hexagonal NbWSe4 [P-6m2], uniaxial [1-100] strain of -4.5% | SCAN | density of states within about 0.2 eV of the Fermi level 0.445 states/eV per atom